Q: What does LDA on r2SCAN+rVV10 geometries give for an M-phase (P21/c) HfO2 (-111) film with 6 layers of metal ions and vacuum on both sides (2 H2O adsorbed on each face and 2 Y for Hf with 1 V_O, all per 44 Å² cell, dopants in the first cation plane at a face) (remark: not checked against measurements; includes a lasting rearrangement of the host)?
A: The solution energy E_sol with respect to C-type Y2O3 and monoclinic HfO2 is -0.164 eV per Y.

Q: What does r2SCAN+rVV10 give for an M-phase (P21/c) Hf0.5Zr0.5O2 (-111) film with 6 layers of metal ions and vacuum on both sides (Hf and Zr in alternate planes, bare, doped with 1 Y for Hf and 1 interstitial H per 44 Å² cell, dopants in the middle layers) (remark: not checked against measurements)?
A: The dissolution energy of bixbyite Y2O3 and H2O in the host, releasing monoclinic HfO2 is 0.012 eV per Y and the doping-induced change in vacuum-level offset (absolute value) is 0.17 eV.

Task: estimate the one-shot HSE06 on r2SCAN+rVV10 orbitals and geometries result for the 6-cation-layer rutile (P42/mnm) TiO2(110) slab in vacuum (2×1 cell, bare, 1 Y_Ti + 1 H_i per 38 Å² cell, dopants in the outermost cation layer) (remark: not checked against measurements).
Answer: solution energy (taking up bixbyite Y2O3 and H2O and giving off rutile TiO2) 0.268 eV per Y

Q: What does PBEsol on r2SCAN+rVV10 geometries give for an M-phase (P21/c) ZrO2 (-111) film with 6 layers of metal ions and vacuum on both sides (2×1 supercell, non-passivated, 2 Y_Zr and 1 V_O in each 89 Å² cell, dopants placed in the interior (middle) layers) (remark: not checked against measurements)?
A: The solution energy E_sol with respect to C-type Y2O3 and monoclinic ZrO2 is 0.662 eV per Y and the doping-induced change in vacuum-level offset (absolute value) is 0.12 eV.

Q: What does r2SCAN on r2SCAN+rVV10 geometries give for a freestanding (0001)-oriented film of wurtzite GaN (P63mc, 7 cation layers thick) (2×2 cell of 35 Å², terminated by 3 OH⁻ (positive face) and 3 H⁺ (negative face), with 1 Ga replaced by Y in the middle layers) (remark: not checked against measurements)?
A: The solution energy (taking up rock-salt YN and giving off wurtzite GaN) is 2.044 eV per Y.